Relaxed structures from a DFT study of W on Si's site at the Lomer edge dislocation in Si (Fd-3m)

They can include metastable forms and reference structures, such as a clean host or a free molecule. Learned potentials proposed many of the starting structures, and made any amorphous part.

The defect in the dipole's cell (Si559W), relaxed in r2SCAN with forces of up to 0.11 eV/Å left:
560
Lattice="19.118 -19.3038 -1.9265 19.1181 19.3038 1.9234 0 0 15.3992" pbc="T T T"
Si 19.184 -17.252 -0.003
Si 21.202 -15.87 -0.003
Si 17.374 -15.846 -0.002
Si 15.888 -11.678 0.001
Si 19.617 -11.745 -0.004
Si 23.461 -11.739 -0.004
Si 12.127 -11.535 0.015
Si 21.543 -10.353 -0.004
Si 25.444 -10.377 -0.004
Si 10.202 -10.273 0.005
Si 14.055 -10.282 0.002
Si 17.778 -10.318 -0.001
Si 8.273 -6.468 -0.004
Si 12.115 -6.467 -0.004
Si 15.827 -6.304 -0.005
Si 19.532 -6.194 -0.003
Si 23.395 -6.175 -0.003
Si 27.35 -6.042 -0.002
Si 31.271 -6.036 -0.003
Si 10.194 -5.234 -0.003
Si 6.49 -5.019 -0.003
Si 13.899 -5.017 -0.003
Si 17.581 -4.812 -0.004
Si 21.398 -4.808 -0.003
Si 25.287 -4.75 -0.002
Si 33.326 -4.73 -0.007
Si 29.309 -4.574 -0.003
Si 9.001 -1.238 -0.002
Si 11.386 -1.237 -0.002
Si 5.398 -0.762 -0.003
Si 14.988 -0.759 -0.004
Si 1.519 -0.705 -0.004
Si 18.867 -0.703 -0.006
Si 22.745 -0.66 -0.011
Si 26.665 -0.599 0.025
Si 35.868 -0.647 -0.012
Si 31.9 -0.456 -0.038
Si 18.84 -18.596 1.923
Si 17.572 -14.489 1.922
Si 21.387 -14.499 1.922
Si 19.523 -13.111 1.922
Si 23.389 -13.14 1.922
Si 15.823 -12.992 1.925
Si 10.192 -8.996 1.93
Si 14.054 -8.995 1.923
Si 17.781 -8.981 1.923
Si 21.546 -8.962 1.921
Si 25.446 -8.942 1.922
Si 29.312 -8.933 1.921
Si 8.261 -7.736 1.926
Si 12.127 -7.737 1.924
Si 15.898 -7.612 1.923
Si 19.627 -7.562 1.922
Si 23.466 -7.578 1.921
Si 27.374 -7.492 1.921
Si 10.193 -3.987 1.921
Si 6.579 -3.716 1.921
Si 13.807 -3.714 1.921
Si 17.395 -3.453 1.92
Si 21.223 -3.432 1.919
Si 25.156 -3.364 1.932
Si 33.434 -3.314 1.905
Si 29.308 -3.114 1.924
Si 8.504 -2.473 1.922
Si 11.882 -2.473 1.922
Si 4.979 -2.096 1.922
Si 15.407 -2.093 1.921
Si 19.207 -2.049 1.92
Si 23.068 -2.017 1.919
Si 35.548 -2.006 1.913
Si 27.052 -1.932 1.942
Si 31.535 -1.848 1.894
Si 7.934 1.895 1.923
Si 12.454 1.896 1.923
Si 3.927 2.02 1.923
Si 16.461 2.023 1.923
Si 20.321 2.052 1.923
Si 24.118 2.086 1.927
Si 34.502 2.103 1.921
Si 31.021 2.419 1.937
Si 27.623 2.474 1.938
Si 10.194 3.109 1.923
Si 6.036 3.34 1.923
Si 14.352 3.342 1.924
Si 18.303 3.436 1.923
Si 22.133 3.454 1.925
Si 25.704 3.718 1.935
Si 32.905 3.727 1.922
Si 8.255 7.478 1.923
Si 12.134 7.479 1.923
Si 16.044 7.568 1.922
Si 19.892 7.56 1.92
Si 23.616 7.638 1.934
Si 27.426 7.724 1.917
Si 10.194 8.921 1.923
Si 14.061 8.931 1.923
Si 17.963 8.954 1.921
Si 21.726 8.995 1.928
Si 25.489 8.985 1.91
Si 23.688 12.986 1.915
Si 16.103 13.144 1.922
Si 19.971 13.114 1.923
Si 18.105 14.503 1.922
Si 21.93 14.481 1.919
Si 29.351 3.933 2.087
Si 19.191 -17.252 3.848
Si 21.208 -15.869 3.847
Si 17.382 -15.845 3.848
Si 15.893 -11.677 3.849
Si 19.622 -11.743 3.847
Si 23.464 -11.738 3.847
Si 12.138 -11.532 3.848
Si 21.546 -10.352 3.846
Si 25.446 -10.376 3.847
Si 10.197 -10.283 3.849
Si 14.061 -10.276 3.848
Si 17.782 -10.316 3.849
Si 8.269 -6.46 3.848
Si 12.116 -6.461 3.847
Si 15.829 -6.299 3.847
Si 19.532 -6.192 3.846
Si 27.349 -6.046 3.847
Si 31.273 -6.04 3.845
Si 10.193 -5.23 3.848
Si 6.486 -5.014 3.848
Si 13.9 -5.013 3.847
Si 17.583 -4.808 3.846
Si 21.398 -4.806 3.845
Si 33.325 -4.729 3.833
Si 29.311 -4.583 3.844
Si 9.002 -1.242 3.848
Si 11.384 -1.241 3.849
Si 5.405 -0.765 3.849
Si 14.981 -0.762 3.848
Si 1.534 -0.713 3.849
Si 18.854 -0.71 3.848
Si 22.725 -0.673 3.85
Si 35.892 -0.665 3.846
Si 7.541 0.545 3.849
Si 12.845 0.547 3.848
Si 3.596 0.667 3.849
Si 16.79 0.67 3.848
Si 20.664 0.709 3.849
Si 34.083 0.766 3.847
Si 10.194 4.57 3.848
Si 6.165 4.738 3.848
Si 14.223 4.74 3.849
Si 18.119 4.807 3.848
Si 21.935 4.815 3.848
Si 33.014 5.024 3.848
Si 8.23 6.031 3.848
Si 12.159 6.033 3.849
Si 16.116 6.167 3.849
Si 19.982 6.196 3.848
Si 17.957 10.348 3.846
Si 25.471 10.283 3.836
Si 14.058 10.367 3.847
Si 16.036 11.735 3.845
Si 19.876 11.748 3.849
Si 23.624 11.673 3.841
Si 12.13 11.817 3.847
Si 22.112 15.841 3.845
Si 18.275 15.88 3.843
Si 20.3 17.25 3.844
Si 23.39 -6.181 3.85
Si 25.281 -4.761 3.852
Si 26.66 -0.565 3.853
Si 31.959 -0.567 3.857
Si 24.535 0.756 3.853
Si 28.116 1.223 3.853
Si 30.503 1.21 3.864
Si 25.608 5.026 3.852
Si 29.324 5.26 3.916
Si 23.682 6.314 3.851
Si 27.395 6.469 3.855
Si 31.245 6.486 3.857
Si 21.722 10.33 3.85
Si 18.84 -18.595 5.773
Si 17.572 -14.489 5.773
Si 21.387 -14.499 5.773
Si 19.523 -13.11 5.773
Si 23.389 -13.14 5.773
Si 15.823 -12.992 5.772
Si 10.192 -8.995 5.767
Si 14.054 -8.993 5.772
Si 17.782 -8.979 5.773
Si 21.543 -8.965 5.773
Si 25.446 -8.942 5.773
Si 29.313 -8.932 5.773
Si 8.26 -7.735 5.772
Si 12.128 -7.736 5.772
Si 15.898 -7.609 5.773
Si 19.628 -7.559 5.773
Si 23.461 -7.583 5.773
Si 27.374 -7.492 5.773
Si 10.193 -3.988 5.775
Si 6.581 -3.717 5.776
Si 13.806 -3.715 5.774
Si 17.392 -3.456 5.774
Si 21.217 -3.44 5.773
Si 25.16 -3.359 5.772
Si 33.463 -3.355 5.772
Si 29.311 -3.128 5.772
Si 8.504 -2.474 5.774
Si 11.882 -2.473 5.775
Si 4.981 -2.097 5.776
Si 15.405 -2.094 5.774
Si 19.203 -2.052 5.774
Si 23.06 -2.028 5.773
Si 35.56 -2.019 5.772
Si 27.056 -1.915 5.773
Si 31.566 -1.925 5.772
Si 7.935 1.895 5.774
Si 12.452 1.896 5.774
Si 3.931 2.02 5.774
Si 16.456 2.023 5.773
Si 20.313 2.053 5.773
Si 24.108 2.095 5.773
Si 34.514 2.097 5.771
Si 27.618 2.462 5.773
Si 31.008 2.461 5.773
Si 10.194 3.109 5.774
Si 6.039 3.341 5.774
Si 14.348 3.342 5.774
Si 18.297 3.438 5.774
Si 22.122 3.459 5.773
Si 25.704 3.719 5.773
Si 32.919 3.722 5.772
Si 29.315 3.966 5.771
Si 8.256 7.479 5.774
Si 12.133 7.48 5.774
Si 16.04 7.57 5.774
Si 19.882 7.566 5.774
Si 23.613 7.63 5.773
Si 27.382 7.759 5.772
Si 10.194 8.921 5.774
Si 14.059 8.933 5.774
Si 17.956 8.96 5.775
Si 21.723 8.992 5.773
Si 25.458 9.016 5.772
Si 23.688 12.986 5.771
Si 16.102 13.144 5.765
Si 19.968 13.118 5.771
Si 18.102 14.507 5.769
Si 21.93 14.482 5.771
Si 29.324 5.261 7.626
Si 19.184 -17.251 7.699
Si 21.202 -15.869 7.698
Si 17.374 -15.845 7.697
Si 15.888 -11.677 7.695
Si 19.616 -11.746 7.7
Si 23.461 -11.739 7.698
Si 12.128 -11.532 7.681
Si 21.542 -10.354 7.699
Si 25.444 -10.377 7.698
Si 10.203 -10.271 7.692
Si 14.056 -10.28 7.694
Si 17.778 -10.317 7.697
Si 8.272 -6.468 7.702
Si 12.115 -6.466 7.701
Si 15.827 -6.303 7.702
Si 19.531 -6.192 7.7
Si 23.39 -6.18 7.695
Si 27.348 -6.045 7.698
Si 31.273 -6.039 7.699
Si 10.193 -5.234 7.7
Si 6.489 -5.018 7.702
Si 13.899 -5.016 7.7
Si 17.581 -4.811 7.701
Si 21.398 -4.806 7.701
Si 25.281 -4.76 7.693
Si 33.325 -4.728 7.712
Si 29.311 -4.582 7.701
Si 9.002 -1.24 7.699
Si 11.385 -1.239 7.699
Si 5.404 -0.764 7.7
Si 14.981 -0.761 7.699
Si 1.532 -0.711 7.7
Si 18.854 -0.709 7.699
Si 22.725 -0.673 7.697
Si 35.892 -0.665 7.698
Si 26.66 -0.565 7.692
Si 31.959 -0.567 7.688
Si 7.541 0.546 7.699
Si 12.845 0.548 7.699
Si 3.595 0.668 7.7
Si 16.791 0.671 7.698
Si 20.664 0.71 7.698
Si 24.535 0.757 7.694
Si 34.083 0.766 7.697
Si 28.116 1.224 7.694
Si 30.503 1.21 7.683
Si 10.194 4.57 7.699
Si 6.165 4.738 7.699
Si 14.223 4.74 7.699
Si 18.119 4.808 7.699
Si 21.934 4.815 7.699
Si 25.608 5.027 7.693
Si 33.014 5.024 7.696
Si 8.23 6.031 7.699
Si 12.159 6.033 7.699
Si 16.115 6.168 7.699
Si 19.982 6.197 7.699
Si 23.682 6.315 7.694
Si 27.395 6.47 7.689
Si 31.245 6.487 7.687
Si 21.72 10.332 7.695
Si 25.47 10.286 7.707
Si 14.059 10.369 7.699
Si 17.952 10.355 7.7
Si 16.03 11.746 7.7
Si 23.622 11.676 7.704
Si 12.131 11.818 7.699
Si 19.873 11.753 7.697
Si 22.117 15.838 7.699
Si 18.284 15.871 7.699
Si 20.306 17.246 7.698
Si 29.351 3.934 9.454
Si 18.818 -18.591 9.625
Si 17.55 -14.49 9.625
Si 21.374 -14.5 9.624
Si 19.509 -13.113 9.625
Si 23.382 -13.142 9.624
Si 15.809 -12.988 9.619
Si 10.196 -9.007 9.627
Si 14.047 -9.009 9.627
Si 17.779 -8.983 9.623
Si 21.546 -8.961 9.623
Si 25.446 -8.941 9.623
Si 29.312 -8.932 9.623
Si 8.265 -7.745 9.626
Si 12.127 -7.742 9.626
Si 15.891 -7.62 9.625
Si 19.625 -7.563 9.623
Si 23.465 -7.577 9.623
Si 27.374 -7.491 9.623
Si 10.194 -3.986 9.624
Si 6.58 -3.715 9.626
Si 13.807 -3.713 9.624
Si 17.395 -3.453 9.625
Si 21.223 -3.431 9.627
Si 25.156 -3.363 9.614
Si 33.434 -3.313 9.64
Si 29.308 -3.113 9.621
Si 8.504 -2.472 9.624
Si 11.883 -2.472 9.625
Si 4.979 -2.096 9.626
Si 15.408 -2.092 9.624
Si 19.207 -2.048 9.626
Si 23.068 -2.017 9.627
Si 35.548 -2.006 9.63
Si 27.052 -1.931 9.604
Si 7.934 1.896 9.624
Si 12.454 1.897 9.624
Si 3.927 2.021 9.625
Si 16.461 2.023 9.624
Si 20.321 2.053 9.623
Si 24.118 2.087 9.62
Si 34.502 2.104 9.622
Si 31.02 2.42 9.61
Si 27.623 2.476 9.608
Si 10.194 3.109 9.624
Si 6.036 3.341 9.624
Si 14.352 3.342 9.624
Si 18.303 3.437 9.624
Si 22.133 3.454 9.622
Si 25.704 3.72 9.611
Si 32.905 3.727 9.622
Si 8.255 7.478 9.624
Si 12.134 7.48 9.624
Si 16.044 7.569 9.625
Si 19.891 7.562 9.625
Si 23.615 7.639 9.61
Si 27.425 7.727 9.626
Si 10.195 8.921 9.625
Si 14.062 8.933 9.624
Si 17.961 8.957 9.625
Si 21.725 8.997 9.617
Si 25.488 8.987 9.633
Si 23.687 12.988 9.631
Si 16.102 13.146 9.633
Si 19.969 13.116 9.626
Si 18.103 14.506 9.628
Si 21.929 14.483 9.628
Si 31.534 -1.847 9.651
Si 29.422 5.104 11.357
Si 19.1 -17.235 11.548
Si 21.155 -15.869 11.547
Si 17.258 -15.834 11.548
Si 15.888 -11.682 11.548
Si 19.617 -11.744 11.547
Si 23.461 -11.738 11.547
Si 12.116 -11.569 11.548
Si 21.543 -10.352 11.547
Si 25.444 -10.376 11.547
Si 10.201 -10.296 11.548
Si 14.041 -10.302 11.548
Si 17.776 -10.319 11.548
Si 8.274 -6.467 11.549
Si 12.117 -6.465 11.548
Si 15.827 -6.305 11.548
Si 19.532 -6.194 11.547
Si 23.395 -6.174 11.547
Si 27.35 -6.042 11.547
Si 31.271 -6.036 11.547
Si 10.195 -5.233 11.548
Si 6.49 -5.019 11.549
Si 13.9 -5.016 11.548
Si 17.581 -4.813 11.548
Si 21.398 -4.808 11.548
Si 25.287 -4.75 11.546
Si 29.309 -4.574 11.547
Si 9.002 -1.238 11.549
Si 11.386 -1.237 11.549
Si 14.988 -0.759 11.55
Si 26.666 -0.597 11.522
Si 7.537 0.546 11.549
Si 12.85 0.547 11.549
Si 3.586 0.668 11.55
Si 16.801 0.67 11.548
Si 20.685 0.711 11.548
Si 24.58 0.75 11.539
Si 28.106 1.192 11.495
Si 10.194 4.571 11.549
Si 6.159 4.738 11.549
Si 14.229 4.74 11.549
Si 32.995 5.032 11.549
Si 25.597 5.059 11.505
Si 8.227 6.031 11.55
Si 12.161 6.032 11.55
Si 16.122 6.166 11.55
Si 23.667 6.337 11.534
Si 27.467 6.392 11.525
Si 31.23 6.497 11.524
Si 21.726 10.326 11.547
Si 14.059 10.368 11.55
Si 19.879 11.746 11.549
Si 33.326 -4.73 11.551
Si 5.398 -0.761 11.551
Si 1.518 -0.703 11.553
Si 18.867 -0.703 11.552
Si 22.745 -0.659 11.557
Si 35.867 -0.647 11.555
Si 31.898 -0.454 11.583
Si 34.049 0.783 11.553
Si 30.461 1.387 11.636
Si 18.13 4.807 11.55
Si 21.955 4.806 11.55
Si 19.996 6.19 11.551
Si 17.958 10.349 11.55
Si 25.479 10.268 11.559
Si 16.037 11.736 11.552
Si 23.63 11.664 11.554
Si 12.13 11.817 11.55
Si 22.11 15.845 11.551
Si 18.275 15.88 11.554
Si 20.298 17.253 11.551
Si 18.819 -18.592 13.471
Si 17.55 -14.49 13.47
Si 21.374 -14.5 13.47
Si 19.51 -13.113 13.47
Si 23.382 -13.142 13.47
Si 15.808 -12.989 13.477
Si 10.196 -9.008 13.47
Si 14.047 -9.009 13.469
Si 17.78 -8.983 13.472
Si 21.546 -8.961 13.472
Si 25.446 -8.94 13.472
Si 29.312 -8.931 13.472
Si 8.265 -7.745 13.471
Si 12.127 -7.742 13.47
Si 15.891 -7.62 13.471
Si 19.626 -7.562 13.472
Si 23.466 -7.577 13.472
Si 27.374 -7.489 13.472
Si 10.194 -3.987 13.473
Si 6.581 -3.716 13.473
Si 13.807 -3.714 13.473
Si 17.395 -3.455 13.472
Si 21.223 -3.436 13.472
Si 25.169 -3.351 13.472
Si 33.443 -3.324 13.472
Si 29.313 -3.11 13.472
Si 8.505 -2.473 13.473
Si 11.883 -2.472 13.473
Si 4.979 -2.098 13.474
Si 15.408 -2.095 13.472
Si 19.208 -2.053 13.472
Si 23.069 -2.025 13.473
Si 35.552 -2.013 13.471
Si 27.066 -1.909 13.472
Si 31.55 -1.866 13.472
Si 7.924 1.897 13.473
Si 12.466 1.898 13.473
Si 3.894 2.025 13.474
Si 16.499 2.027 13.473
Si 20.417 2.065 13.473
Si 24.35 2.115 13.473
Si 34.31 2.151 13.471
Si 27.782 2.374 13.478
Si 30.426 2.965 13.473
Si 10.195 3.111 13.473
Si 6.019 3.341 13.473
Si 14.372 3.343 13.473
Si 18.358 3.438 13.473
Si 22.27 3.458 13.472
Si 32.652 3.768 13.472
Si 25.893 3.871 13.473
W 28.484 4.603 13.467
Si 8.255 7.479 13.474
Si 12.134 7.48 13.474
Si 16.044 7.569 13.474
Si 19.891 7.561 13.473
Si 23.613 7.627 13.472
Si 27.439 7.672 13.472
Si 10.194 8.921 13.474
Si 14.061 8.932 13.474
Si 17.963 8.955 13.474
Si 21.728 8.992 13.472
Si 25.497 8.954 13.471
Si 23.686 12.989 13.472
Si 16.103 13.144 13.475
Si 19.971 13.114 13.473
Si 18.105 14.503 13.474
Si 21.929 14.483 13.473
Si 30.463 1.385 15.311
Si 7.536 0.546 15.398
Si 12.85 0.547 15.398
Si 3.585 0.668 15.398
Si 16.802 0.67 15.397
Si 20.685 0.71 15.397
Si 24.58 0.749 15.407
Si 34.049 0.782 15.39
Si 10.194 4.571 15.398
Si 6.159 4.738 15.398
Si 14.228 4.739 15.398
Si 18.13 4.806 15.396
Si 21.955 4.805 15.395
Si 32.994 5.032 15.395
Si 25.595 5.058 15.44
Si 8.227 6.03 15.397
Si 12.161 6.031 15.397
Si 16.122 6.165 15.397
Si 19.996 6.188 15.394
Si 23.666 6.337 15.41
Si 27.467 6.389 15.416
Si 31.226 6.494 15.418
Si 17.957 10.349 15.398
Si 21.726 10.325 15.398
Si 25.48 10.268 15.385
Si 14.058 10.369 15.398
Si 16.036 11.737 15.398
Si 19.879 11.746 15.398
Si 23.631 11.664 15.39
Si 12.129 11.819 15.398
Si 22.112 15.843 15.397
Si 18.278 15.875 15.398
Si 20.299 17.249 15.397
Si 28.11 1.185 15.455
Si 29.42 5.096 15.577
